HSE06 (relaxed in HSE06) predicts that a single F-for-O substitution in an amorphous oxide with cation composition In:Ga:Zn = 1:1:2 (host O site with Ga/Zn/Zn/In neighbours originally at 1.92/1.94/2.03/2.20 Å) (remark: a learned potential made the glass; not checked against measurements; one site in one model; the ion has left its site, so it's more like an interstitial near a neutral vacancy; includes a lasting rearrangement of the glass) has a (+1/-1) CTL below the CBM of -0.66 eV.

HSE06 gives interstitial H in amorphous In-Ga-Zn-O with an In:Ga:Zn atomic ratio of 10:1:1 (site mean) (remark: a learned potential made the glass; not checked against measurements; the RPA puts such levels lower in energy; some of its traps are shallow in r2SCAN, and may ionise in a larger cell) a (+1/-1) CTL below the CBM of -1.13 eV and a CTL (+1/-1) depth from the CBM, including any downhill hop at each charge of -1.13 eV.